{"formula": "rhombohedral LaFBrI", "sg": "R3m", "xc": "BEEF-vdW", "formation energy per atom [eV per atom]": -2.80}
{"formula": "monoclinic AlNb", "sg": "P21/m", "xc": "HSEsol", "mean density of states in a window of roughly ±0.2 eV centred on EF [states/eV per atom]": 0.384, "average electron speed at the Fermi level [10⁵ m/s]": 5.493}
{"formula": "trigonal Cu2AgPd3", "sg": "P-3m1", "xc": "HISS", "cell volume per atom [A^3/atom]": 14.5}
{"formula": "cubic RuMnTa2", "sg": "Fm-3m", "xc": "WC", "mean density of states in a window of roughly ±0.2 eV centred on EF [states/eV per atom]": 1.036, "average electron speed at the Fermi level [10⁵ m/s]": 2.912}
{"formula": "tetragonal AlRh2Nb", "sg": "P4/mmm", "xc": "DFT-HSE06", "remark": "doubtful: it includes the strain energy of another functional's geometry", "formation energy per atom [eV per atom]": -0.98}
{"formula": "rhombohedral TlCaSeCl", "sg": "R3m", "xc": "DFT-r2SCAN", "mh* (harmonic average over directions) [mₑ]": 0.716}
{"formula": "hexagonal ZrO", "sg": "P-62m", "xc": "DFT-HSE06", "remark": "doubtful: it includes the strain energy of another functional's geometry", "formation energy per atom [eV per atom]": -2.79}
{"formula": "monoclinic Sn2PbMgTe4", "sg": "P2/m", "xc": "DFT-r2SCAN", "remark": "without LO-TO splitting", "top zone-centre optical mode [1/cm]": 162}
{"formula": "trigonal Ti2MoSiC4", "sg": "P3m1", "xc": "r²SCAN+rVV10", "formation energy per atom [eV per atom]": -0.08}
{"formula": "orthorhombic Nb2MgO5", "sg": "Cmcm", "xc": "DFT-HSE06", "formation energy per atom [eV per atom]": -2.60}
{"formula": "monoclinic P", "sg": "P2/m", "case": "+1% uniaxial strain along [010], other dimensions held", "xc": "r²SCAN+D3(BJ)", "E_strain [meV/atom]": 1.272, "uniaxial tensile stress (negative in compression) [GPa]": 2.052}
{"formula": "orthorhombic PtPdRhZr", "sg": "Pmmm", "xc": "PET-OMat-S (machine-learned potential)", "bulk modulus B0 [GPa]": 195}